First-principles data

Compound  Case  Method  Remark  Result
the gas-phase ligand exchange Ni(CH2CHCH2)Cp + AlH3 → NiH(CH2CHCH2) + AlH2Cp  -  CCSD(T)//ωB97X-D3(BJ)  not checked against measurements; a large T1 diagnostic  ΔrH(298 K) 162.5 kJ/mol
gas-phase reaction [V(NEtMe)4]2 → 2 V(NEtMe)4  -  ωB97M(2)//PBE0-D3(BJ)  not checked against measurements; a ground state's spin is unsure; the dimer is a loose pair  enthalpy change of dissociation at 298 K 20.2 kJ/mol
Mg-Hf co-doped wurtzite GaN with 8.33% Mg and 8.33% Hf on the cation sites  (0001) film at 0% biaxial strain, one quasi-random Ga40Mg4Hf4N48 cell  LDA  not checked against measurements  a-axis lattice parameter 3.203 Å; c 5.153 Å
elementary step CH3CH2C* → CH3CHC* + H* on the Si-terminated (011) surface of PtSi (axes b < a < c)  -  r²SCAN+rVV10//rev-vdW-DF2  the same calculation in rev-vdW-DF2 missed its lab check; the surface itself rearranges  transition-state energy relative to the adsorbed reactant 0.84 eV